DFT results

BaO in P63/mmc / r²SCAN / clamped-ion dielectric permittivity ε(∞) 3.44 / lowest optical phonon frequency ω_opt(Γ) 78 cm^-1 / highest zone-centre vibrational frequency including the LO shift 424 cm^-1; vs experiment: BaO (Fm-3m): electronic permittivity 4 (square of refractive index)
Ni3O4 in Cmmm / Boltzmann equation in r²SCAN+U (remark: without scattering by spins) / ratio of maximum to minimum directional lattice thermal conductivity at 300 K from the Boltzmann transport equation with r2SCAN+U 2.04 / minimum over directions of the lattice thermal conductivity κl at 300 K from Boltzmann transport using r2SCAN with a Hubbard U correction 17.40 W/m-K / orientation-averaged phonon thermal conductivity at T = 300 K from r²SCAN+U Boltzmann transport calculations 23.74 W/m-K
C3MgS4Y6 in R-3m / HSE / V/N 19 Å^3/atom
AlBiSe4Zn in P4/nnc / r²SCAN+rVV10 / bulk modulus B 39 GPa
Nb3O6Zr in P6322, no spin / r²SCAN / V/N 12 Å^3/atom
Y4CoN5 in Immm / r²SCAN / site magnetic moment (max.) 1.21 μ_B / saturation magnetisation μ_0M_s 0.00 T / modulus of the electron spin polarization P(EF) 0.00 % / energy of the lowest non-ferromagnetic order relative to the ferromagnetic state -112 meV per magnetic atom
IrOsRe8 in Amm2 / r²SCAN / net magnetic moment μ 0.0 μ_B/atom
GeMoZr in Cmce / anisotropic Eliashberg theory in r²SCAN / anisotropic Eliashberg Tc (r2SCAN) 6.2 K
NaSbSe2 in C2/c, carriers: both / HSE06 with spin-orbit coupling where it matters, over all directions / conduction-band effective mass 0.30 mₑ
AgNa3Te2 in Ibam / r²SCAN+rVV10 / net magnetic moment μ 0.0 μ_B/atom
B4MnNd in Pbam, double counting: fixed, bands: r2scan, kelvin: 600 / r²SCAN+DMFT at 600 K with a fixed double counting, paramagnetic, with an assumed rate for phonons / electrical resistivity at 600 K from dynamical mean-field theory 195 μΩ-cm
As5Ga5Se4Si2 in C2 / r²SCAN+rVV10 / V/N 24 Å^3/atom
Be2C2Si in P42/nmc / r²SCAN / V/N 8 Å^3/atom
Cu3NaO6Sn2 in C2/m, temperature: 300, grain: 50 / Boltzmann equation in PET-MAD, on a structure that the potential relaxed and DFT didn't / direction-averaged κL for 50 nm grains at 300 K from the phonon BTE with an MLIP 5.13 W/m-K
PbSr2 in Pnma / HSE / calculated Eg^dir 0.08 eV
MoO3 in C2/m, gap: G0W0 / G₀W₀@r²SCAN / minimum vertical gap from one-shot GW before the excitonic correction 5.13 eV
Al3Hf2Ir in P21/m, (1 0 1) facet / r²SCAN / E_surf 1.7 J m⁻²
Ge3Lu3Sc2 in P63/mcm, spin-orbit: if heavy / Eliashberg theory (on r²SCAN's linear response, with PBEsol's spin-orbit correction) / superconducting critical temperature Tc (isotropic Migdal–Eliashberg, r2SCAN, with any spin–orbit coupling correction) 0.0 K / superconducting transition temperature from anisotropic Eliashberg theory in r2SCAN, including any correction for spin-orbit coupling 0.0 K / r2SCAN electron-phonon coupling constant λ including any spin-orbit correction 0.22 / Allen-Dynes logarithmic average frequency ωln (r2SCAN, any SOC correction included) 17.1 meV / Sommerfeld coefficient γ (r2SCAN, SOC-corrected where applicable) 12.61 mJ/(mol K²) / λ⟨ω²⟩ 90 meV²
TlCoPO4 in P21, temperature: 300 / r²SCAN+U (remark: without scattering by spins) / largest eigenvalue of κ_lat (r2SCAN+U, phonon BTE, T = 300 K) 0.71 W/m-K / orientation-averaged κph at 300 K with all elements monoisotopic (Boltzmann transport, r2SCAN with a Hubbard U correction) 0.60 W/m-K / κL along a at 300 K (BTE, r2SCAN+U) 0.52 W/m-K / b-axis κL at 300 K from the phonon BTE with r2SCAN+U 0.71 W/m-K / κph ∥ c (300 K, BTE, r2SCAN with Hubbard U) 0.57 W/m-K
Ba3BiC4Cs4F3O12Se in P-6m2 / HSE06 with spin-orbit coupling / HSE06 spin splitting at the conduction band minimum 12 meV / energy gap Eg from the HSE06 hybrid functional with spin–orbit interaction 0.31 eV / VBM spin splitting (HSE06) 0.000 meV / direct–fundamental bandgap difference ΔEg in HSE06 with SOC 0.00 eV / ΔE_valley (VBM, HSE06) 0.000 meV
AlO3Rh in C2/m / Boltzmann equation in the hybrid HSE06 / relative coherence contribution to the lattice thermal conductivity at 300 K (BTE, HSE06) 0.25 % / lattice thermal conductivity anisotropy ratio κ_max/κ_min at 300 K (BTE, HSE06) 2.73 / κL along the lowest-κ direction at 300 K (HSE06, BTE) 39.71 W/m-K / mean relative phonon linewidth at 300 K (BTE, HSE06) 0.39 % / average lattice thermal conductivity at 300 K (HSE06) 68.4 W/m-K
N2SY3 in P-3m1 / r²SCAN / bulk modulus B 137 GPa
Cu2MoO4 in C2/c / r²SCAN / net magnetic moment μ 0.0 μ_B/atom
Ge3SeTe2 in Cmc21 / r²SCAN+rVV10 / density ρ 5.47 g cm⁻³ / E_coh 3.36 eV atom⁻¹ / DOS at the Fermi level 0.08 per eV per atom